Crystal	Space group	Method	Result
LiTi2(PO4)3 (lithium titanium phosphate)	#167	r2SCAN meta-GGA	effective mass of conduction electrons within the a–b plane 16 m_e; electron m* (∥ c) 11 m_e
FeLi2O2	#12	r2SCAN+U	effective electron mass m*e (∥ [10−1]) 0.62 m_e; electron mass parallel to the b-axis 0.67 m_e; effective electron mass m*e (∥ [101]) 1.2 m_e
Rb2MnGeS4	Fddd	r2SCAN+rVV10	electron effective mass along a 0.59 m_e; electron mass parallel to the b-axis 0.81 m_e; electron m* (∥ c) 1.2 m_e
scheelite-type rubidium periodate	-	r2SCAN meta-GGA	effective mass of conduction electrons within the a–b plane 0.82 m_e; electron m* (∥ c) 0.74 m_e
NiO12Pu3Rb2	#166	r2SCAN meta-GGA	effective mass of conduction electrons within the a–b plane 5.8 m_e
C5H10N3O4P	P-1	r2SCAN+rVV10	electron m* at 8° relative to the a axis 2.3 m_e; conduction-band effective mass 15° off the ac-plane normal 7.8 m_e
ZnF2·2H2O	#12	r2SCAN+rVV10	electron mass parallel to the b-axis 0.44 m_e; electron effective mass at 28° from [101] 0.48 m_e; electron effective mass at 10° from [10−1] 0.52 m_e
CaGaGeNSr	#11	r2SCAN meta-GGA	electron mass parallel to the b-axis 0.39 m_e; effective mass of electrons at an angle of 29° to the normal of the ab plane 0.54 m_e; electron m* at 29° relative to the a axis 2.5 m_e
K2O6TaV	#99	r2SCAN meta-GGA	effective mass of conduction electrons within the a–b plane 0.37 m_e; electron m* (∥ c) 36 m_e
CrCs3O4	#5	r2SCAN+U	electron effective mass in a direction tilted 5 degrees from the c axis 6.2 m_e; electron mass parallel to the b-axis 9.8 m_e; electron effective mass m* along a direction tilted 5° from the reciprocal axis a* 27 m_e
La4OSe6V	#186	r2SCAN meta-GGA	effective mass of conduction electrons within the a–b plane 6.9 m_e; electron m* (∥ c) 2.7 m_e
C15H14N4O4	#2	r2SCAN+rVV10	electron m* at 12° relative to the a axis 3.7 m_e; conduction-band effective mass 14° off the ac-plane normal 20 m_e